Calculated properties

Task: estimate the r2SCAN+U result for Mn(BF4)2 (space group Pnma).
Answer: field gradient Vzz (Mn) -0.82 ×10²¹ V/m², field gradient's asymmetry (Mn) 0.85, quadrupole coupling size (Mn) 6.56 MHz and highest NQR line (Mn) 1.78 MHz